Calculated properties

compound  symmetry  theory  product of resistivity and electron mean free path in the ab plane [10⁻¹⁶ Ω m²]  bulk resistivity × MFP, c direction [10⁻¹⁶ Ω m²]
ScGa2  P6/mmm  DFT-PBEsol  16.80  10.81
TiTaC  R3m  mBEEF  11.81  7.855